Calculated properties

r2SCAN-D4//ωB97X-D3(BJ) predicts that the electron-attachment-induced cleavage of vapor-phase PbOCl$_{2}$ into neutral PbOCl and the atomic chlorine anion (remark: not checked against measurements) has a 0 K thermochemical threshold energy of -1.89 eV.

ωB97M-V//ωB97X-D3(BJ) gives the gas-phase dissociation n-C3F7I⁺ → CF3CF2CFI⁺ + F (parent molecule: heptafluoro-1-iodopropane) (remark: not checked against measurements) an E$_{diss}$ at 0 K of 3.33 eV.

ωB97X-D3(BJ) gives the reactant complex of the gas-phase abstraction Ru(PhEt)(chd) + H → Ru(cyclo[C(CHCH3)CHCHCHCHCH])(chd) + H2 (doublet; PhEt: ethylbenzene, chd: 1,3-cyclohexadiene) a r(C–H) of the scissile bond of 1.10 angstrom, a Mayer bond index of the C-H bond that the reaction cleaves of 0.94, a H–H distance (bond formed in the reaction) of 3.04 angstrom and a bond order (Mayer) of the H-H bond created by the reaction of 0.00.

ωB97X-D3(BJ) predicts that gaseous ZrF3Cl⁺ (doublet, cation of: chlorotrifluorozirconium) has a net Hirshfeld charge on the Zr atom of 1.19 e, a Hirshfeld charge q(F) per atom of -0.20 e, a net Hirshfeld charge on the Cl atom of 0.40 e, a Hirshfeld spin population on the Zr atom of 0.03, a Hirshfeld N$_{α}$ − N$_{β}$ for each F atom of 0.00 and a Hirshfeld spin population on the Cl atom of 0.96.

r²SCAN gives intermetallic Y$_{2}$Ni$_{2}$In [Cmmm] (DFT-r2SCAN optimised structure, c$_{0}$ < a$_{0}$ < b$_{0}$) a resistivity–mean free path product for transport along a, constant-λ approximation of 10.2 ×10⁻¹⁶ Ω m², a (ρ₀λ)_b, constant mean free path of 32.4 ×10⁻¹⁶ Ω m², a ρ₀λ product along c (constant mean free path approximation) of 12.6 ×10⁻¹⁶ Ω m² and a resistivity × mean free path (constant MFP, based on direction-averaged conductivity) of 14.4 ×10⁻¹⁶ Ω m².

r2SCAN+rVV10 predicts that a free-standing (111) slab of polar orthorhombic (Pca21) HfO$_{2}$ with 8 cation layers (bulk polarization along c, pristine surfaces) (remark: not checked against measurements) has a mean cation–O bond length for 2-coordinate O on the negatively polarized surface of 1.98 angstrom, an average Bader charge of O bonded to 2 cations at the negative polar face of -1.25 e, a mean cation–O bond length for 3-coordinate O on the negatively polarized surface of 2.13 angstrom, an average Bader charge of O bonded to 3 cations at the negative polar face of -1.33 e, a mean cation–O bond length for 4-coordinate O on the negatively polarized surface of 2.19 angstrom and an average Bader charge of O bonded to 4 cations at the negative polar face of -1.33 e.

dielectric-dependent r2SCAN hybrid on r2SCAN geometries predicts that carbon replacing silicon at the Shockley partial of 90° character in silicon [Fd$\bar{3}$m] (Burgers vector 1/6⟨112⟩, line along ⟨110⟩, glide plane (111), core structure: glide set, with the single-period reconstruction, one defect per 15.4 Å of line) (remark: the same calculation in r2SCAN missed its lab check) has a binding energy to the dislocation in charge state 0 (positive = attractive) of 0.97 eV.

RPBE ΔSCF on r2SCAN+rVV10 geometries gives a surface Al atom (bonded to 9 Al, and to C of the adsorbate; 0.2 Å above the adsorbate-free surface's top heavy atom) beside intact adsorbed acetic acid on clean Al(111) surface (at a coverage of 0.91/nm²) (remark: its lab check passed, but had no case like this) an E$_{B}$(Al 2p3/2) (E$_{F}$ = 0, calibrated to one experimental line) of 72.61 eV and a ΔBE(Al 2p3/2) vs. the substrate peak of -0.03 eV.

r2SCAN+rVV10 predicts that polar orthorhombic (Pca21) Hf0.5Zr0.5O2 with Zn on 3.12% of the cation sites and compensating vacancies on 1.56% of the O sites ((001) film at -2% biaxial strain, one quasi-random Zr16Hf15ZnO63 cell) (remark: not checked against measurements) has a unit-cell parameter a of 5.138 angstrom, a lattice constant b of 4.937 angstrom and a lattice parameter c of 5.144 angstrom.

r2SCAN+rVV10 gives the reaction BH3(g) → BH2* + H* (dissociative adsorption) at the two atoms of one dimer (bare Si and bare Si) on clean Si(001)-2×1 with one C atom at the nearest top-layer site of the same type, not bonded to the site (periodic surface cell, 2.36 nm²) a ΔE$_{ZPE}$ of the intrinsic activation barrier (adsorbed state → TS) of -0.04 eV, a zero-point vibrational contribution to the energy of the activated complex, relative to the separated reactants of 0.06 eV, a ZPE correction to the adsorption energy of the unreacted adsorbed state of 0.10 eV and a zero-point energy correction to the reaction energy from the separated reactants to the product of 0.07 eV.

scalar-relativistic ωB97M-V gives an isolated pair of neutral Kr and Sn atoms (lowest electronic state found, relative to the separate atoms) (remark: not checked against measurements) an interatomic potential at 0.7 Å of 910.1 eV, an interatomic potential at 0.8 Å of 556.3 eV, an interatomic potential at 0.9 Å of 343.7 eV, an interatomic potential at 1 Å of 219.5 eV, an interatomic potential at 1.1 Å of 145.2 eV and an interatomic potential at 1.2 Å of 98.63 eV.

LDA gives sphalerite-structure ZnO:(Li,Ga) with 8.33 at.% Li and 8.33 at.% Ga relative to all cations (fully relaxed, single Zn$_{40}$Li$_{4}$Ga$_{4}$O$_{48}$ SQS) (remark: not checked against measurements) an energy relative to the wurtzite phase of -3.3 meV per formula unit.

HSE gives the $\mathrm{O_{N}}$-$\mathrm{C_{Si}}$ complex in β-silicon nitride (lowest-energy structure taken separately for each charge) (remark: not checked against measurements) a min eig(P$_{ij}$), elastic dipole tensor, q = +1, E$_{F}$ − E$_{VBM}$ = 0 (positive for expansion) of -20.7 eV, an intermediate principal value of the elastic dipole tensor (positive = expansive) for charge state +1, Fermi level at the VBM of -12.4 eV and a maximum eigenvalue of the elastic dipole tensor P$_{ij}$ for q = +1 and E$_{F}$ = E$_{VBM}$ (positive = expansive) of 2.6 eV.

r2SCAN with half a core hole gives an O atom (neighbours Ga at 1.86 Å (which has 4 O), Zn at 1.95 Å (4 O), In at 2.10 Å (5 O)) in amorphous InGaZnO$_{4}$ (quenched, defect-free, sample ID 1, 1 eV broadening applied, energy calibrant: measured ZnO peak) (remark: not checked against measurements; a learned potential made the glass) an O K-edge σ$_{abs}$ at peak 1 of 3 of 0.91 Mb, a cross section at the 2nd of 3 maxima in the O K-edge NEXAFS of 0.87 Mb and an O K-edge absorption cross section at the 3rd of 3 peaks of 0.86 Mb.

harmonic transition-state theory on optB88-vdW//rev-vdW-DF2 gives the surface reaction NO(ads) → N(ads) + O(ads) on Ir(211) (remark: the same calculation in rev-vdW-DF2 missed its lab check on barriers; a much lower path may exist; no saddle was found on the path) a log10(k$_{f}$/s⁻¹) at 200 °C of 0.6, a log10(k$_{f}$/s⁻¹) at 300 °C of 2.7, a log10(k$_{f}$/s⁻¹) at 400 °C of 4.1 and a base-10 logarithm of the per-site reverse rate constant in s⁻¹ at 300 °C and unit coverages of -8.5.

PBEsol on r2SCAN geometries gives substitutional lanthanum on an tungsten site in a-W$_{2}$N (arithmetic mean over sites) (remark: not checked against measurements; a learned potential made the glass) a formation energy of the substitutional atom, bulk La and W references of 1.80 eV.

r2SCAN + spin-orbit coupling gives nickeline (NiAs) [P63/mmc] (r2SCAN structure) (remark: the lattice has imaginary phonons at 295 K in one or more functionals) a resistivity–mean free path product for transport along a, constant-λ approximation of 8.91 ×10⁻¹⁶ Ω m², a ρ₀λ product along c (constant mean free path approximation) of 7.89 ×10⁻¹⁶ Ω m² and a resistivity × mean free path (constant MFP, based on direction-averaged conductivity) of 8.54 ×10⁻¹⁶ Ω m².

r²SCAN predicts that an In atom (bonded to 6 O at 2.04 to 2.40 Å) in amorphous mixed oxide of indium, gallium and zinc in the atomic proportions 3:1:1 (sample 3, generated by quenching, no defect introduced) (remark: such values missed their lab check, which had only other elements; a learned potential made the glass) has a QCC C_Q for In-115 of 287 MHz and an electric field gradient asymmetry parameter of 0.47.

ωB97M-V//ωB97X-D3(BJ) predicts that the gas-phase dissociation Ti(C5Me5)(OMe)⁺ → Ti(C5Me5)⁺ + OCH3 (remark: not checked against measurements) has an E$_{diss}$ at 0 K of 4.57 eV.

HSE06 on r2SCAN+rVV10 geometries predicts that substitutional Ga on the Al site at the 180° domain wall lying in the (11$\bar{2}$0) plane of wurtzite AlN (armchair IDB, q = 0, 1 defect per 107 Å² of wall, rigid planar wall motion) (remark: not checked against measurements) has a barrier to the wall stepping through the defect in the more favorable direction of 2.024 eV, a barrier to the wall stepping through the defect in the less favorable direction of 2.024 eV, an overall DW propagation barrier across the defect site (easier direction) of 2.130 eV, a largest overall uphill energy for the domain wall to get past the defect, harder of the two directions of 2.130 eV and a domain-wall propagation barrier in the absence of the defect, at equal wall area of 2.017 eV.

optB88-vdW//r2SCAN+rVV10 gives the reaction O-[C5H15N2Si]* + MoO2Cl2 → O-MoOCl2(O[C5H15N2Si])* at a full inhibitor layer of tris(dimethylamino)(methyl)silane (bound by SiMe(NMe2)3 + H* → SiC5H15N2* + C2H7N; 1.4 per nm²), less one molecule per cell, on amorphous SiO$_{2}$ with 4.1 OH per 100 Å² of surface (simulation cell cross-section 1.45 nm²) (remark: not checked against measurements; one patch of a glass that a learned potential made; the slab has a lower form) a ΔE$_{TS}$ (vs. separated reactants) of 1.26 eV, a barrier height measured from the adsorbed state of 2.16 eV and a ΔE$_{r}$ for forming the adsorbed products from the non-interacting reactants of -0.16 eV.

PBE0-D3(BJ)/SMD//B3LYP-D4 with no outer waters predicts that the aqueous conversion of [Zr(CO3)(OH)2(H2O)3] (pentagonal bipyramidal, singlet, ligand bound by 2 O) to [Zr(HCO3)(OH)3(H2O)2] (octahedral, singlet, ligand bound by 1 O, protonated at O) (balanced by liquid water; ligand, in any protonation state: carbonate) (remark: not checked against measurements) has a standard free energy change ΔG° at 25 °C of -0.8 kJ mol⁻¹.

LAK on r2SCAN geometries gives a Zn atom (bonded to 5 O; to 4 O without the defect; 1.92 Å from the defect) at an O vacancy (charge +2; the missing O was bonded to 2 In, 1 Ga and 1 Zn; nearest metals Zn at 1.9 Å, Ga at 2.0 Å, In at 2.4 Å, In at 2.6 Å and Ga at 3.3 Å) in amorphous mixed oxide of indium, gallium and zinc in the atomic proportions 2:1:2 (remark: such values missed their lab check; a learned potential made the glass) a ⁶⁷Zn quadrupole coupling constant (C_Q) of -4.2 MHz.

RPBE gives Ir on Si's site paired with one Si vacancy in IrSi [Pnma] (remark: the same calculation in r2SCAN missed its lab check on diffusion in compounds; the perfect crystal would probably distort at 0 K; a lower path may exist; the crystal distorts easily, so it may depend on the cell) an a-axis diffusion barrier of 1.55 eV, a diffusion barrier along [100] with the lowest metastable state along the pathway as the energy zero of 1.49 eV, a migration barrier along c of 1.55 eV and a migration energy along c, referenced to the lowest-energy metastable state on the migration path of 1.49 eV.